Simulation summary

HSE06-D3(BJ)//r2SCAN+rVV10 with a ωB97M-V cluster correction gives the reaction O-WCl4* + NH3 → O-WCl3(NH2)* + HCl (co-reactant's ligand exchange; following O-H* + WCl5 → O-WCl4* + HCl; the grafted W is bonded to one O and one OH of the surface) on alpha-cristobalite SiO₂ (101) surface, single silanol coverage 4.9 /nm² (slab model with a 1.63 nm² lateral cell) (remark: not checked against measurements) an adsorption energy before reaction (negative if bound) of -1.67 eV, a reaction energy (from the separated reactants to the separated products) of 0.06 eV, a reaction energy (from the separated reactants to the adsorbed products, before desorption) of -0.40 eV and a desorption energy of the gaseous product of 0.46 eV.